With r²SCAN on HSE06 geometries, we obtain for the complex formed by C replacing O and Ti replacing In in bixbyite indium oxide (charge +2, spin 1/2, on the In site with 6 O at a mean 2.19 Å, about C1 symmetry, nucleus: In with 5 O at 2.12 to 2.16 Å, 3.46 Å from the atom with the most spin) a quadrupole coupling eQVzz/h of ¹¹⁵In of 229 MHz and a net spin on the atom (in its Voronoi cell) of 0.006 electrons.